First-principles data

hexagonal TaB$_{2}$ in P6/mmm, interstitial carbon atom ($\mathrm{C_{i}}$), competing low-energy geometry, C–B coordination number 2, d(C–nearest ideal B site) = 1.03 Å by r2SCAN+rVV10 on rescaled r2SCAN geometries (remark: not checked against measurements; the real crystal is probably full of vacancies, unlike this ideal one) → relative energy (above r2SCAN's most stable site, which has C next to 2 B, host B displaced off the lattice sites; without zero-point energy) 0.18 eV
orthorhombic IrSi in Pnma, interstitial bromine atom ($\mathrm{Br_{i}}$), other low-energy position, Br in place of a host Si pushed off-site, Br neighbors Ir ×6 and Si ×2, Br offset 0.14 Å from the nearest regular Si lattice site by RPBE on rescaled r2SCAN geometries (remark: not checked against measurements; the lowest interstitial has a host atom off its site, which may take a high barrier to reach; the small cell strains the interstitial, raising its energy) → relative energy (above r2SCAN's most stable site, which has Br next to 6 Ir and 3 Si, host Si displaced off the lattice sites; without zero-point energy) -0.03 eV
orthorhombic ZrSi$_{2}$ in Cmcm, interstitial carbon atom ($\mathrm{C_{i}}$), another low-energy site, C with 3 Si and 2 Zr neighbors, 1.83 Å from the nearest ideal Si lattice position by RPBE on rescaled r2SCAN geometries (remark: not checked against measurements) → relative energy (above r2SCAN's most stable site, which has C next to 3 Si and 2 Zr; without zero-point energy) 0.08 eV
trigonal Ni$_{2}$Al$_{3}$ in P$\bar{3}$m1, interstitial iodine atom ($\mathrm{I_{i}}$), other low-energy position, I in place of a host Al pushed off-site, I neighbors Ni ×5 and Al ×6, I offset 0.28 Å from the nearest regular Al lattice site by r²SCAN (remark: not checked against measurements; the lowest interstitial has a host atom off its site, which may take a high barrier to reach) → relative energy (above r2SCAN's most stable site, which has I next to 6 Ni and 6 Al, host Al displaced off the lattice sites; without zero-point energy) 0.21 eV
tetragonal WSi$_{2}$ in I4/mmm, interstitial carbon atom ($\mathrm{C_{i}}$), another low-energy site, C with 2 W and 4 Si neighbors, 1.61 Å from the nearest ideal W lattice position by r²SCAN (remark: not checked against measurements) → relative energy (above r2SCAN's most stable site, which has C next to 3 Si and 2 W; without zero-point energy) 0.02 eV
tetragonal Ti$_{2}$N in P4$_{2}$/mnm, interstitial boron atom ($\mathrm{B_{i}}$), other low-energy position, B in place of a host N pushed off-site, B neighbors Ti ×6 and N ×1, B offset 0.18 Å from the nearest regular N lattice site by r2SCAN+rVV10 on rescaled r2SCAN geometries (remark: not checked against measurements) → relative energy (above r2SCAN's most stable site, which has B next to 6 Ti and 2 N; without zero-point energy) 0.09 eV
CoSi2 in Fm-3m, interstitial O, another low site, O next to 2 Si, host Co displaced off the lattice sites, 1.08 Å from the nearest ideal Co site by r²SCAN (remark: not checked against measurements) → relative energy (above r2SCAN's most stable site, which has O next to 2 Si, host Co displaced off the lattice sites; without zero-point energy) 0.11 eV
Au in Fm-3m, interstitial Cl, another low site, Cl next to 6 Au, 2.06 Å from the nearest ideal Au site by r2SCAN+rVV10 on rescaled r2SCAN geometries (remark: not checked against measurements; the small cell strains the interstitial, raising its energy) → relative energy (above r2SCAN's most stable site, which has Cl next to 4 Au; without zero-point energy) 0.24 eV